| formula | system | theory | remark | absolute value of the vacuum-level discontinuity across the film [eV] |
|---|---|---|---|---|
| a free-standing (211) film of 5 cation layers cut from antipolar orthorhombic (Pbca) Hf0.5Zr0.5O2 | indexed on a 10.0 × 5.2 × 5.1 Å cell, Hf and Zr in alternate planes, with 4 H2O taken up on each face per 90 Å² cell | r2SCAN+rVV10 | not checked against measurements; sensitive to the arrangement of H | 0.44 |